Relaxed structures from a DFT study of these cases:
- bulk wurtzite GaN; stress-free
- bulk cubic perovskite LaNiO3; stress-free
- a shorted capacitor of wurtzite GaN (0001) between NiO2-ended LaNiO3(001) electrodes; 8 cation planes thick, cubic perovskite LaNiO3 strained to fit the film, single domain

They can include metastable forms, forms that only their symmetry keeps from distorting, and reference structures, such as a clean host or a free molecule. Many lattices were held, and may come from another functional. Learned potentials proposed many of the starting structures, and made any amorphous part.

A periodic stack of film and electrode (40 Ga, 9 La, 40 N, 12 Ni and 33 O atoms), relaxed in r2SCAN+rVV10 with its third lattice vector free:
134
Lattice="0 5.5101 0 -7.9532 2.7551 0 3.6689 -1.1288 34.9113" pbc="T T T"
Ga -0.006 0.067 0.143
Ga -4.792 2.844 0.085
Ga -1.663 2.824 0.078
Ga -6.43 5.523 0.075
N -3.221 5.558 1.844
N -4.811 2.815 2.015
N -1.633 2.814 2.006
N -6.412 5.554 2.01
N -0.036 0.05 2.054
Ga -1.675 0.957 2.595
Ga -3.223 3.769 2.603
Ga -4.777 6.462 2.576
Ga -6.396 3.727 2.668
Ga -0.041 3.716 2.659
N -4.805 6.476 4.547
N -1.641 0.968 4.559
N -6.401 3.724 4.601
N -3.22 3.735 4.561
N -0.039 3.72 4.595
Ga -0.051 0.053 5.211
Ga -4.802 2.799 5.199
Ga -1.639 2.803 5.205
Ga -6.391 5.567 5.214
Ga -3.224 5.564 5.211
N -0.045 0.052 7.161
N -4.809 2.801 7.154
N -1.636 2.804 7.157
N -6.4 5.562 7.163
N -3.225 5.56 7.161
Ga -1.636 0.969 7.797
Ga -6.401 3.721 7.789
Ga -3.225 3.724 7.797
Ga -0.043 3.721 7.792
Ga -4.813 6.479 7.803
N -1.633 0.967 9.747
N -6.403 3.721 9.742
N -3.223 3.723 9.749
N -0.042 3.721 9.743
N -4.814 6.477 9.752
Ga -4.813 2.805 10.386
Ga -1.631 2.803 10.384
Ga -6.407 5.555 10.383
Ga -3.222 5.56 10.386
Ga -0.041 5.558 10.378
N -4.816 2.805 12.335
N -1.627 2.803 12.336
N -6.41 5.556 12.335
N -3.222 5.56 12.337
N -0.041 5.558 12.331
Ga -1.627 0.966 12.972
Ga -6.408 3.721 12.975
Ga -3.22 3.719 12.965
Ga -0.041 3.728 12.979
Ga -4.821 6.476 12.965
N -1.628 0.97 14.924
N 1.547 0.96 14.929
N -3.22 3.72 14.911
N -0.043 3.736 14.937
N -4.83 6.472 14.912
Ga -4.804 2.797 15.549
Ga -3.231 5.563 15.53
Ga -1.631 2.806 15.558
Ga 1.536 2.793 15.564
Ga -0.045 5.573 15.598
N -4.768 2.777 17.498
N -1.624 2.83 17.505
N 1.521 2.767 17.523
N -3.242 5.578 17.462
N -0.048 0.089 17.574
Ga -3.183 3.783 18.128
Ga -4.837 6.425 18.127
Ga 1.61 0.904 18.189
Ga -1.717 1.04 18.193
Ga -0.055 3.743 18.153
O -2.525 1.292 20.011
O -5.637 3.591 20.02
O -0.088 3.817 20.045
O -2.949 4.004 20.014
O -5.189 6.36 20
Ni -4.081 2.424 20.145
Ni 1.208 2.387 20.238
Ni -1.409 5.239 20.215
O -0.11 1.062 20.576
La 1.204 -0.311 22.095
O -4.081 2.378 22.107
La -1.436 2.43 22.072
La -4.074 5.192 22.065
O 1.299 2.683 22.156
O -1.514 4.941 22.168
O -0.121 1.064 23.77
O -5.367 3.853 23.834
O -2.817 6.489 23.911
Ni -4.093 2.417 23.985
Ni 1.228 2.442 24.004
Ni -1.436 5.154 24
O -2.719 3.746 24.114
O -0.093 3.804 24.168
O 2.521 3.822 24.172
La -4.08 5.147 25.842
O 1.211 2.115 25.938
La -1.446 2.4 25.852
O -4.118 2.539 25.929
La 1.227 5.164 25.904
O -1.401 5.435 25.892
O -0.127 3.751 27.578
O 2.561 3.76 27.624
O -2.784 3.823 27.711
Ni -4.112 2.428 27.815
Ni 1.227 2.431 27.829
Ni -1.41 5.132 27.783
O -2.76 6.533 27.825
O -0.077 1.011 28.031
O 2.515 1.033 27.995
La -4.042 5.28 29.525
La -1.482 2.356 29.565
O -1.397 4.891 29.631
O -4.1 2.337 29.676
O 1.288 2.765 29.706
La 1.14 5.199 29.72
O -0.259 1.137 31.418
O -2.827 6.126 31.516
N 2.592 0.894 31.676
Ni -1.25 5.159 31.915
N -1.683 3.381 31.979
Ni -0.042 2.705 32.317
N -4.537 3.842 32.385
O 0.433 4.467 32.529
Ni -2.639 2.045 32.579
N 0.462 2.482 34.24
N -2.745 2.583 34.385
O 2.124 -0.135 34.527
O 3.618 2.626 34.541
O -1.23 5.378 34.52
Ga 0.46 4.416 34.562
